WC predicts that LaAlS3 (R-3c) has a hole mass (harmonic mean over directions) of 0.452 m_e and a highest zone-centre vibration of the computed cell of 394.3 cm⁻¹. BLYP gives Cd4HgS2Se3 (#160) (remark: doubtful: the gap is so narrow that the bands may be inverted) a hole mass (harmonic mean over directions) of 0.126 m_e. r²SCAN+D3(BJ) gives H4Hg2N2BrCl (#25) (remark: doubtful) a hole mass (harmonic mean over directions) of 0.828 m_e. r²SCAN+D3(BJ) gives Sc4TeSe3Cl4 (#42) (remark: doubtful) a hole mass (harmonic mean over directions) of 0.506 m_e. r²SCAN+D3(BJ) gives Sr3CaS2Cl4 (Pm) (remark: doubtful) a hole mass (harmonic mean over directions) of 1.217 m_e. PBEsol gives Sn3Ge3N8 (#44) a hole mass (harmonic mean over directions) of 0.756 m_e, a shear modulus (Hill average) of 116.1 GPa, a Young's modulus (Hill average) of 290.7 GPa, a Poisson's ratio (Hill average) of 0.253, a Vickers hardness (empirical estimate) of 17.53 GPa and a longitudinal speed of sound in a polycrystal of 7.072 km/s. rVV10 gives a nanosheet of InRhF6 (#12) (number of layers: 2) (remark: doubtful) a hole mass (harmonic mean over directions) of 5.895 m_e. PBEsol gives Zn2Sn2GeO8 (#12) (remark: doubtful) a hole mass (harmonic mean over directions) of 3.746 m_e. LDA predicts that SnSSe (#186) has a hole mass (harmonic mean over directions) of 0.652 m_e. r2SCAN predicts that In2GaAl2BAs6 (#8) has a hole mass (harmonic mean over directions) of 0.106 m_e and an energy of mixing from Ga3Al2BAs6 and In3Al2BAs6 in the Cm structure of -12.23 meV/atom. r2SCAN gives Rb2KCu3AsP (#160) a hole mass (harmonic mean over directions) of 1.155 m_e, a shear modulus (Hill average) of 8.43 GPa, a Young's modulus (Hill average) of 22.81 GPa, an energy of mixing from Rb2KCu3As2 and Rb2KCu3P2 in the R-3m structure of -0.378 meV/atom, a Poisson's ratio (Hill average) of 0.353 and a longitudinal speed of sound in a polycrystal of 3.028 km/s. PBEsol gives Rb3NbSeSTe2 (Cm) a hole mass (harmonic mean over directions) of 0.916 m_e, a shear modulus (Hill average) of 4.26 GPa, a Young's modulus (Hill average) of 11.57 GPa, a highest zone-centre vibration of the computed cell of 442.6 cm⁻¹, an energy of mixing from Rb3NbSe2Te2 and Rb3NbS2Te2 in the Fmm2 structure of -0.906 meV/atom and a Poisson's ratio (Hill average) of 0.357. HSE06 gives Cs2Mg2Zn6As3P3 (C2) a hole mass (harmonic mean over directions) of 0.370 m_e. WC predicts that Ga2Al2PSbAs2 (#6) (remark: doubtful) has a hole mass (harmonic mean over directions) of 0.328 m_e. optB86b-vdW predicts that Li2HgSiSe4 (#121) has a hole mass (harmonic mean over directions) of 1.283 m_e. WC predicts that BaCaCdSb2 (Cmc21) has a hole mass (harmonic mean over directions) of 0.180 m_e.